First-principles data

At the HSE06-D3(BJ)//r²SCAN+rVV10 level, the reaction Y-O-H* + Sn(NMe2)4 → Y-O-Sn(NMe2)3* + HNMe2 (next cycle's ligand exchange; following O-H* + YCp3 → O-Y(C5H5)2* + CpH and then O-Y(C5H5)2* + H2O → O-Y(C5H5)(OH)* + CpH and then O-Y(C5H5)(OH)* + H2O → O-Y(OH)2* + CpH; the grafted Y is bonded to three O and one OH of the surface) on α-cristobalite SiO₂(101) at a hydroxyl coverage of 4.9 nm⁻² (one OH per silanol Si) (1.63 nm² supercell) (remark: not checked against measurements; a surface group had already gained or lost an atom, unlike in the equation; the starting fragment isn't quite the equation's) shows a ΔE_ads of the pre-reaction complex (negative when bound) of -1.72 eV, an E(separated products) − E(separated reactants) of -1.51 eV, a ΔE_rxn from separated reactants to products still adsorbed on the surface of -2.49 eV and a desorption energy E_des of the gaseous product of 0.98 eV. According to RPBE//r²SCAN+rVV10, the ligand transfer F* + AlCl(CH3)2 → CH3* + AlFCl(CH3), which hands CH3 to a top In atom (originally bonded to 6 F; already with 1 CH3 in place of as many F) on InF3(01-12) (1.17 nm² cell) (remark: not checked against measurements) has a ΔE_ads before reaction (negative if bound) of -1.20 eV and a ΔE (separated reactants → separated products, most stable surface structure found) of 0.24 eV. According to RPBE//r²SCAN+rVV10, the etch step (*Si)2(*SiH)SiH + CF3(g) → (*Si)2(*SiH)Si• + CHF3(g) (CF3• taking H) on H-terminated Si(100)-(2×1) (one H per dimer atom) (1.18 nm² surface cell) (remark: not checked against measurements) has a ΔE_ads prior to reaction (< 0 when bound) of 0.16 eV, an E(separated products) − E(separated reactants) of -1.18 eV, an E(adsorbed products) − E(separated reactants) of -1.01 eV and a desorption energy of the gas-phase product of -0.17 eV. According to ωB97M-V//r²SCAN+rVV10, the reaction N-Zr(NEtMe)3* + NH3 → N-Zr(NH2)(NEtMe)2* + HNEtMe (co-reactant's ligand exchange; following N-H* + Zr(NEtMe)4 → N-Zr(NEtMe)3* + HNEtMe; the grafted Zr is bonded to one NH and one NH2 of the surface) on β-Si₃N₄(0001) with 6.0 surface NH₂ and 6.0 surface NH species per square nanometre (1.50 nm² surface cell) (remark: not checked against measurements) has an adsorption energy of the reactant before it reacts (negative values mean binding) of -0.62 eV, an energy of reaction between isolated reactants and isolated products of 0.29 eV, an energy of reaction from isolated reactants to isolated products, at the best site identified of -0.05 eV, a reaction energy to the adsorbed product state, referenced to the separated reactants, before desorption of 0.03 eV and an E_des of the gaseous product of 0.25 eV. According to HSE06-D3(BJ)//r²SCAN+rVV10, the reaction PH3(g) → PH2* + H* (dissociative adsorption; PH2 goes to the Ga atom and H to the N atom) at two bonded surface atoms (bare Ga and bare N) on clean GaN(10-10) (1.32 nm² cell) (remark: not checked against measurements) has an adsorption energy of the reactant before it reacts (negative values mean binding) of -1.13 eV and a reaction energy with the separated reactants as the zero of energy, to the product of -2.54 eV. At the HSE06-D3(BJ)//r²SCAN+rVV10 level, the etch step NF3(g) → 2 F (each on 1 Ti) + NF (on 1 O), with the surface's Ti-O parted (NF3 breaking its N-F bond) on bare (110) surface of rutile TiO₂ (1.15 nm² surface cell) (remark: not checked against measurements; sensitive to the slab's thickness) shows a ΔE_ads before reaction (negative if bound) of -0.39 eV and a reaction energy with the separated reactants as the zero of energy of -3.68 eV. According to r²SCAN+rVV10, the reaction H(g) + CH3* → CH4(g) (abstraction by a radical) at a surface C atom on otherwise hydrogen-terminated diamond(111) (H adsorbed on a neighbouring C atom, 0.88 nm² slab cell) (remark: not checked against measurements) has an adsorption energy of the reactant before it reacts (negative values mean binding) of -0.03 eV, an energy of reaction between isolated reactants and isolated products of -1.26 eV, a reaction energy to the adsorbed product state, referenced to the separated reactants, before desorption of -1.39 eV and an E_des of the gaseous product of 0.13 eV. According to r²SCAN+rVV10, the etch step (*Ge)2GeBr2 + HCl(g) → (*Ge)GeBr2Cl + *GeH (HCl breaking the Ge-Ge back bond; once the site has reacted with 1 Br2) on Br-terminated Ge(100)-(2×1) (one Br per dimer atom) (1.28 nm² surface cell) (remark: not checked against measurements; includes the strain of a crowded layer; one ligand starts as a bridge to another atom) has a ΔE_ads prior to reaction (< 0 when bound) of -0.20 eV. According to HSE06-D3(BJ)//r²SCAN+rVV10, the reaction O-H* + ZnEt2 → O-ZnEt* + C2H6 (first ligand exchange) on hydroxylated bixbyite Y₂O₃(111) with 3.1 bridging OH/nm² (1.94 nm² surface cell) (remark: not checked against measurements) has an adsorption energy of the reactant before it reacts (negative values mean binding) of -1.58 eV, an energy of reaction between isolated reactants and isolated products of -1.23 eV, a reaction energy to the adsorbed product state, referenced to the separated reactants, before desorption of -1.49 eV and an E_des of the gaseous product of 0.26 eV. According to r²SCAN+rVV10, the reaction O-H* + Ti(OiPr)4 → O-Ti(OiPr)3* + iPrOH (first ligand exchange) on hydroxylated bixbyite In₂O₃(111) with 3.4 bridging OH/nm² (1.78 nm² surface cell) (remark: not checked against measurements; a more strongly bound state lies off this path) has an adsorption energy of the reactant before it reacts (negative values mean binding) of -2.38 eV. According to HSE06-D3(BJ)//r²SCAN+rVV10, the reaction SiH3CH3(g) → SiH2CH3* + H* (dissociative adsorption; SiH2CH3 goes to the Ge atom and H to the Sn atom) at the two atoms of one dimer (bare Ge and bare Sn) on Ge(001)-(2×1) with all other surface sites capped by H (2.56 nm² surface cell) (remark: not checked against measurements) has an adsorption energy of the reactant before it reacts (negative values mean binding) of -0.62 eV and a reaction energy with the separated reactants as the zero of energy, to the product of -1.53 eV. At the r²SCAN+rVV10 level, the reaction Si2H6(g) → SiH3* + SiH3* (dissociative adsorption; SiH3 goes to the Si atom and SiH3 to the C atom) at two bonded surface atoms (bare Si and bare C) on 4H-SiC(112̄0) with all other surface sites terminated by H (1.07 nm² supercell) (remark: not checked against measurements) shows a ΔE_ads of the pre-reaction complex (negative when bound) of -0.63 eV and an E_rxn of the product vs. separated reactants of -2.43 eV. According to r²SCAN+rVV10, the ligand transfer F* + PCl3 → Cl* + PFCl2, which hands Cl to a top Zn atom (originally bonded to 4 F and 1 O) on fluorine-passivated wurtzite ZnO(101̄0) with 11.9 fluorine atoms per nm² (1.34 nm² surface cell) (remark: not checked against measurements; the surface is metastable, as it has a lower form) has a ΔE_ads before reaction (negative if bound) of -0.68 eV, a reaction energy to the adsorbed products, referenced to the separated reactants, excluding desorption of -0.84 eV and a ΔE (separated reactants → separated products, most stable surface structure found) of -0.89 eV. At the HSE06-D3(BJ)//r²SCAN+rVV10 level, the reaction O-SiH2(NEt2)* + H2O → O-SiH2(OH)* + HNEt2 (co-reactant's ligand exchange; following O-H* + SiH2(NEt2)2 → O-SiH2(NEt2)* + HNEt2; the grafted Si is bonded to one O of the surface) on hydroxylated α-phase Al₂O₃(0001) at 15.3 bridging OH per nm² (1.37 nm² supercell) (remark: not checked against measurements) shows a ΔE_ads of the pre-reaction complex (negative when bound) of -0.64 eV, an E(separated products) − E(separated reactants) of -0.26 eV, an energy of reaction ΔEr at the most favourable site studied (reactants and products both separated) of -0.33 eV, a ΔE_rxn from separated reactants to products still adsorbed on the surface of -0.90 eV and a desorption energy E_des of the gaseous product of 0.64 eV. According to ωB97M-V//r²SCAN+rVV10, the etch step PF3(g) → F (on 1 Ga) + PF2 (on 1 P) (PF3 breaking its P-F bond) on clean (110) surface of GaP (1.25 nm² surface cell) (remark: not checked against measurements) has a ΔE_ads before reaction (negative if bound) of -0.45 eV and a reaction energy with the separated reactants as the zero of energy of -0.22 eV. According to HSE06-D3(BJ)//r²SCAN+rVV10, the reaction O-H* + Hf(NMe2)4 → O-Hf(NMe2)3* + HNMe2 (first ligand exchange) on GaAs(110) surface with every top-layer Ga capped by one OH and every top-layer As capped by one H (1.35 nm² surface cell) (remark: not checked against measurements; a more strongly bound state lies off this path) has an adsorption energy of the reactant before it reacts (negative values mean binding) of -1.30 eV. According to r²SCAN+rVV10, the reaction N2H4 → NHNH2* + H* (dissociative adsorption) on adsorbate-free InAs(110) (1.57 nm² surface cell) (remark: not checked against measurements) has an adsorption energy of the reactant before it reacts (negative values mean binding) of -1.26 eV, a reaction energy with the separated reactants as the zero of energy, to the product of 0.48 eV and a best-site reaction energy, separated reactants to product (best of the sites found) of -0.37 eV. At the r²SCAN+rVV10 level, the reaction NH3(g) + CH3* → NH2* + CH4(g) (exchange with a surface group; the molecule's H atom bonds to the surface group's C atom, and the rest of the molecule stays on the surface) at a surface Ga atom on otherwise clean GaN(101̄0) containing one Al in the nearest equivalent top site not bonded to the site (H adsorbed on a neighbouring N atom, 1.32 nm² slab cell) (remark: not checked against measurements) shows an adsorption energy of the reactant before it reacts (negative values mean binding) of -2.04 eV, an energy of reaction between isolated reactants and isolated products of -0.82 eV and a reaction energy to the adsorbed product state, referenced to the separated reactants, before desorption of -0.71 eV. At the r²SCAN+rVV10 level, the etch step ClF3(g) → ClF2 (on 1 O) + F (on 1 Sn) (ClF3 breaking its Cl-F bond) on bare (110) surface of rutile SnO₂ (1.29 nm² surface cell) (remark: not checked against measurements; sensitive to the slab's thickness) shows a ΔE_ads prior to reaction (< 0 when bound) of -1.14 eV and a product energy minus the sum of the isolated reactant energies of -2.41 eV. At the HSE06-D3(BJ)//r²SCAN+rVV10 level, the ligand transfer F* + SiCl2(CH3)2 → Cl* + SiFCl(CH3)2, which hands Cl to the added Zn atom (originally bonded to 5 F) on ZnF2(110) with one added ZnF2 unit (1.65 nm² cell) (remark: not checked against measurements) shows a ΔE_ads before reaction (negative if bound) of -1.03 eV, a reaction energy to the adsorbed products, referenced to the separated reactants, excluding desorption of -1.83 eV and a ΔE (separated reactants → separated products, most stable surface structure found) of -0.90 eV. At the rev-vdW-DF2//r²SCAN+rVV10 level, the ligand transfer F* + SiI(CH3)3 → I* + SiF(CH3)3, which hands I to the added Al atom (originally bonded to 5 F) on (011̄2) face of α-AlF₃ after addition of one AlF₃ formula unit (1.92 nm² surface cell) (remark: not checked against measurements) shows a ΔE_ads before reaction (negative if bound) of -0.87 eV, a reaction energy to the adsorbed products, referenced to the separated reactants, excluding desorption of -0.57 eV and a ΔE (separated reactants → separated products, most stable surface structure found) of 0.00 eV. At the HSE06-D3(BJ)//r²SCAN+rVV10 level, the ligand transfer F* + SiBr(CH3)3 → Br* + SiF(CH3)3, which hands Br to a top Li atom (originally bonded to 5 F) on LiF surface with (100) orientation (1.18 nm² surface cell) (remark: not checked against measurements) shows a ΔE_ads before reaction (negative if bound) of -0.59 eV, a reaction energy to the adsorbed products, referenced to the separated reactants, excluding desorption of -0.04 eV and a ΔE (separated reactants → separated products, most stable surface structure found) of -0.24 eV. According to HSE06-D3(BJ)//r²SCAN+rVV10, the etch step O3(g) → O (on 1 Se) + O2 (near the surface, with no covalent bond to it) (O3 breaking its O-O bond) on 1L WSe₂ (1.51 nm² surface cell) (remark: not checked against measurements; its electronic state is in doubt) has a ΔE_ads before reaction (negative if bound) of -0.18 eV and a reaction energy with the separated reactants as the zero of energy of -1.50 eV. According to rev-vdW-DF2//r²SCAN+rVV10, the reaction GeH4(g) + H* → GeH3* + H2(g) (exchange with a surface group; the molecule's H atom bonds to the surface group's H atom, and the rest of the molecule stays on the surface) at a surface In atom on H-precovered InN(0001) (H-covered to 0.75 monolayer, 1.30 nm² periodic surface cell) (remark: not checked against measurements) has an adsorption energy of the reactant before it reacts (negative values mean binding) of -0.47 eV, an energy of reaction between isolated reactants and isolated products of -0.49 eV, a reaction energy to the adsorbed product state, referenced to the separated reactants, before desorption of -0.60 eV and an E_des of the gaseous product of 0.11 eV. At the r²SCAN+rVV10 level, the etch step F2(g) → F (on 1 Ge) + F (on 1 O) (F2 breaking its F-F bond) on bare (110) surface of rutile GeO₂ (1.07 nm² surface cell) (remark: not checked against measurements; sensitive to the slab's thickness) shows a ΔE_ads prior to reaction (< 0 when bound) of -0.30 eV and a product energy minus the sum of the isolated reactant energies of -2.56 eV.